monoclinic O5SrV2 (#15) by r²SCAN+U => formation energy -2.80 eV per atom
orthorhombic S5Sc2 (#69) by r²SCAN+rVV10 => formation energy -1.36 eV per atom